Calculated properties

Compound & Space group & System & Functional & Remark & Result \\
\hline
clean Mo(110) & - & band of the Si-C stretch of CH3 bonded to Si (one mode per cell) at the reacting site after the step SiMe3(NMe2) → SiMe3* + NMe2*, 1.1 nm² supercell & DFT-PBEsol & the product may have lower forms & avg. bond length (stretching bonds) 1.902 Å \\
Sn(NMe2)4 adsorbed on fluorinated bixbyite Y2O3(111), with 3.1 bridging F per nm² & - & molecularly adsorbed at 0.52 per nm² & RPBE-D3//r²SCAN+rVV10 & not checked against measurements & adsorption energy E$_{ads}$ (negative = exothermic) -1.85 eV \\
As vacancy with added NH near the interface of Al2O3 on As-terminated In0.5Ga0.5As(001) & - & 1.1 Å deep in In$_{0.5}$Ga$_{0.5}$As, interface 1, top As-terminated In$_{0.5}$Ga$_{0.5}$As(001)/Al$_2$O$_3$ interface & HISS & one site in one model; not checked against measurements & binding energy (positive if bound) relative to a free NH radical, charge +1 before and after 4.86 eV; E$_b$(NH) relative to the isolated NH radical, E$_b$ > 0 if bound, E$_F$ = E$_V$ of In$_{0.5}$Ga$_{0.5}$As 4.09 eV; NH binding energy vs. the free radical, positive when bound, E$_F$ at In$_{0.5}$Ga$_{0.5}$As mid-gap 4.86 eV; E$_b$ (positive = bound) vs. free NH radical, E$_F$ = E$_{CBM}$ of In$_{0.5}$Ga$_{0.5}$As 4.86 eV \\
hydroxylated anatase TiO2(001), with 4.7 terminal OH per nm² & - & Ti atom (in Br3Ti; bonded to 3 Br, and to 2 O of the surface) of the adsorbed product of the step O-H* + TiBr4 → O-TiBr3* + HBr, coverage 0.78 per nm² & HSE06 ΔSCF on r²SCAN+rVV10 geometries & not checked against measurements; the real surface's full reconstruction is left out; the product may have lower forms; less sure for a transition metal in a compound & Ti 2p3/2 binding energy shift relative to Ti bonded to 4 Br in gas-phase TiBr$_4$ -0.99 eV \\
an N dangling bond (backed by two Si and one Ga) with O in place of the N near the interface of Si3N4 on the polar faces of GaN & - & 1.3 Å into the amorphous Si3N4 from interface 1, the Ga face, (0001), of GaN against Si3N4 & DFT-r2SCAN & one site in one model; shallow levels aren't counted & charge state with the lowest formation energy at every Fermi level in the GaN gap 0.00 e \\
diamond cubic Si & - & Li$_{i}$–Au$_{Si}$, total magnetization (μB): 1 for q = -1, 0 for q = -2 & DFT-r2SCAN & one charge would lose its carrier to a band; this method missed its lab check & trap level E$_t$ − E$_v$ (-1/-2) 0.91 eV; trap depth E$_c$ − E$_t$ (-1/-2) -0.14 eV \\
gas-phase oxidative addition of HI to Pt(CH$_3$)$_2$(CO)$_2$ to form PtH(CH$_3$)$_2$I(CO)$_2$ & - & - & transition-state theory with Eckart tunneling on ωB97M-V//ωB97X-D3(BJ) & this method missed its lab check on rates; may be far slower at low pressure & base-10 logarithm of the high-pressure-limit probability of reaction per collision at 100 °C -15.6; base-10 logarithm of the high-pressure-limit probability of reaction per collision at 200 °C -13.1; base-10 logarithm of the high-pressure-limit probability of reaction per collision at 300 °C -11.5; base-10 logarithm of the high-pressure-limit probability of reaction per collision at 400 °C -10.4 \\
HfO2 & Pca21 & Sc on Hf's site next to Ta on Hf's site, charge -1, spin 1/2, about C1 symmetry, nucleus: O with 1 Ta at 2.04 Å and 2 Hf at 2.11 to 2.14 Å, 2.04 Å from the atom with the most spin & DFT-HSE06 & the electron may be partly the host's own & smallest-magnitude principal value of the ¹⁷O hyperfine tensor -5.04 MHz; ¹⁷O HFC principal value A$_{ii}$ (second largest in magnitude) 7.57 MHz; ¹⁷O A-tensor eigenvalue of largest magnitude 8.70 MHz; core-polarization contribution to the ¹⁷O isotropic hyperfine coupling constant 1.56 MHz \\
a 4-layer stack of GaS in AbbA BccB AbbA BaaB stacking & - & sites lettered from the bottom, anions in capitals & r²SCAN+rVV10 & - & lattice parameter fixed to that of the isolated monolayer 3.576 Å \\
amorphous oxide of Ga and Zn in the atomic ratio 1:1 & - & Zn atom (bonded to 5 O; to 4 O without the defect; 2.47 Å from the defect) at an O vacancy (charge +2; the missing O was bonded to 1 Ga and 2 Zn; nearest metals Zn at 2.5 Å, Zn at 2.5 Å, Ga at 2.8 Å, Ga at 3.1 Å and Ga at 3.4 Å) & DFT-r2SCAN & not checked against measurements; a learned potential made the glass; includes a lasting rearrangement of the glass; without the cell's charged background, about 0.2 eV higher per unit of positive charge; with the core hole its sign may differ & initial-state zinc 1s core-electron binding energy minus its mean value in the film without defects 0.07 eV; initial-state contribution to the Zn 1s binding energy shift, referenced to the same atom with no defect present 0.30 eV \\
interstitial V in amorphous Ru$_{80}$P$_{20}$ & - & seeded in the largest open-volume sites and relaxed, site-averaged & DFT-r2SCAN & this method missed its lab check; a learned potential made the glass; single hops understate the barrier to diffusion & minimum single-hop barrier 1.08 eV \\
amorphous In-Zn oxide (In:Zn = 2:1) & - & O atom (of a hydroxyl; neighbours Zn at 2.05 Å (which has 5 O), In at 2.20 Å (6 O); H at 0.969 Å; 0.97 Å from the defect) at interstitial H (charge +1; as a hydroxyl; nearest metals Zn at 2.4 Å, In at 2.6 Å, In at 2.8 Å, In at 2.8 Å and In at 3.4 Å), 1 eV broadening, energy scale calibrated to ZnO's measured peak & r²SCAN with a full core hole & not checked against measurements; a learned potential made the glass; includes a lasting rearrangement of the glass & O K-edge absorption cross section at the 1st of 3 peaks 1.03 Mb; cross section at the 2nd of 3 maxima in the O K-edge NEXAFS 0.95 Mb; peak absorption cross section σ$_{peak}$ at the oxygen K edge (3rd peak out of 3) 0.92 Mb \\
amorphous In-Ga-Zn oxide (In:Ga:Zn = 1:2:1) & - & O atom (bonded to 1 In, 1 Ga and 1 Zn; 2.38 Å from the defect) at an O vacancy holding two H (charge +2; as one H on metal and a hydroxyl; the missing O was bonded to 2 In, 1 Ga and 1 Zn; nearest metals Zn at 2.0 Å, In at 2.2 Å, In at 2.3 Å, Ga at 2.5 Å and In at 3.4 Å) & LAK on r²SCAN geometries & such values missed their lab check; a learned potential made the glass; the sign means little, as η is near 1 & oxygen-17 quadrupolar coupling C_Q -3.54 MHz \\
α-cristobalite SiO2(101) with 4.9 single silanols per nm² & - & band of the Si-O stretch of O bonded to Hf and Si (mixed with the Hf-O stretch of O bonded to Hf and Si; one mode per cell) at the reacting site before the step Hf-O-H* + SiMe3(NMe2) → Hf-O-SiMe3* + HNMe2 (earlier: HfCl4 binds at O-H and loses Cl as HCl, then H2O replaces the grafted group's Cl with OH, releasing HCl (three times)), 1.6 nm² cell & DFT-PBEsol & such values missed their lab check in r2SCAN+rVV10 & harmonic frequency 1026 cm^-1 \\
Al$_{0.75}$Sc$_{0.25}$N in the NaCl (B1) structure containing 4.17% zinc and 4.17% zirconium on the metal sites & - & no applied stress, one SQS realization with cell contents Al$_{32}$Sc$_{12}$Zr$_2$Zn$_2$N$_{48}$ & HSE06 on r²SCAN+rVV10 geometries & not checked against measurements & valence-band-edge shift from the wurtzite phase, referenced to the anions 0.75 eV; conduction-band offset relative to the wurtzite phase, aligned at the anions -0.50 eV \\
reaction ZrCp2Cl2(g) + 17/2 SiH2Cl2(g) → ZrSi2(s) + 13/2 SiCl2(g) + 5 C2H4(g) + 1/2 H2(g) + 6 HCl(g) & - & - & optB88-vdW//rev-vdW-DF2 & this method missed its lab check, putting depositions too far uphill & reaction energy from total electronic energies 15.50 eV; ΔG$_{rxn}$ (200 °C, each gas at 1 bar) 9.23 eV; ΔG$_{rxn}$ (300 °C, each gas at 1 bar) 7.93 eV; ΔG$_{rxn}$ (400 °C, each gas at 1 bar) 6.64 eV \\
bare Ir(111) & - & band of the Ir-H stretch of IrH bonded to 9 Ir (one mode per cell) at the reacting site after the step Pt(MeCp)Me3 → C9H15Pt* + H* (Pt(MeCp)Me3 dissociates at a C-H bond of the ring's methyl), 1.0 nm² cell & r²SCAN+rVV10 & such values missed their lab check in r2SCAN+rVV10; the product may have lower forms & harmonic frequency 2177 cm^-1; anharmonicity-corrected wavenumber (Morse model) 2091 cm^-1; harmonic freq. (deuterated, H → D) 1543 cm^-1 \\
cassiterite (SnO$_2$) & - & Au$_{Sn}$, total magnetization (μB): 0 for q = +1, 1 for q = 0 & DFT-HSE06 & such values missed their lab check & PL band width W(0 K) for hole capture by the 0 state 0.56 eV \\
CH$_2$CHNH$_2$ adsorbed on the Al-terminated NiAl(100) surface & - & - & r²SCAN+rVV10//rev-vdW-DF2 & the same calculation in rev-vdW-DF2 missed its lab check on binding energies & adsorption Gibbs free energy ΔG$_{ads}$(T, p) at T = 200 °C and p = 10 Pa, harmonic approximation -1.41 eV; adsorption Gibbs free energy ΔG$_{ads}$(T, p) at T = 300 °C and p = 10 Pa, harmonic approximation -1.12 eV; adsorption Gibbs free energy ΔG$_{ads}$(T, p) at T = 400 °C and p = 10 Pa, harmonic approximation -0.83 eV \\
the reaction CH3OH* → CH3O* + H* on Ru(10-15) precovered with 2.2 tmm per nm² & - & 1.35 nm² cell, tmm: trimethylenemethane & r²SCAN+rVV10//rev-vdW-DF2 & the same calculation in rev-vdW-DF2 missed its lab check on clean surfaces' barriers; the layer has a lower arrangement that the search missed; counts from the reactant's rearranged layer; the top may be too high, as its layer is in a higher form than the reactant's; the search may have missed a lower arrangement of the layer & coverage-induced shift of the transition-state energy from its clean-surface value, both relative to the gas phase 0.36 eV \\
wurtzite AlN & P6$_3$mc & Cr$_{Al}$, q = +1, S = 1, approx. C3v & DD-PBE0 on HSE06 geometries & - & total spin population on the Al atoms 0.06 electrons; total spin population on the Cr atoms 1.99 electrons; total spin population on the N atoms -0.05 electrons \\
the gas-phase protolysis Rh(C2H4)2(acac) + HBr → Rh(C2H4)2Br + Hacac & - & Hacac: acetylacetone (enol), acac: acetylacetonate & ωB97M-V//ωB97X-D3(BJ) & this method missed its lab check on transition metals' reaction enthalpies & Δ$_r$H(298 K) 41.9 kJ mol⁻¹; Gibbs free energy of reaction at 100 °C and 1 bar 21.0 kJ mol⁻¹; Gibbs free energy of reaction at 200 °C and 1 bar 15.4 kJ mol⁻¹; Gibbs free energy of reaction at 300 °C and 1 bar 9.9 kJ mol⁻¹; Gibbs free energy of reaction at 400 °C and 1 bar 4.6 kJ mol⁻¹ \\
fluorosilicate glass (SiOF) with 7% F (modelled as Si36F8O68) & - & reaction Si-O + HBr → Si-Br + H-O of one molecule with one Si-O bond, at one 1.62 Å bond picked for a low transition state, with the attacked Si bonded to 1 F and 3 O, and the leaving O to 2 Si at an angle of 133° to the bond & r²SCAN+rVV10 & barely checked against measurements; the glass is a bond-switching model; probably about 0.2 eV too low, to judge by coupled cluster on molecules & barrier height ΔE‡ relative to the infinitely separated molecule and glass 0.95 eV; reaction barrier measured from the molecule's most stable state beside the bond 1.33 eV \\
a-InGaZnO$_4$ model prepared by cooling at 3 K/ps & - & In atom (with a share of the trapped electrons; neighbours O at 2.26, 2.32, 2.33 and 2.51 Å; nearest metal Zn at 2.93 Å; 1.63 Å from the defect) at an O vacancy (charge 0; the missing O was bonded to 1 In, 1 Ga and 1 Zn; nearest metals Zn at 1.5 Å, In at 1.6 Å, Ga at 2.6 Å, Ga at 3.3 Å and In at 3.7 Å) & HSE06 on r²SCAN geometries & such values missed their lab check, which had only other elements; a learned potential made the glass & nuclear quadrupole interaction constant C_Q(¹¹⁵In) -261 MHz; EFG tensor asymmetry 0.32 \\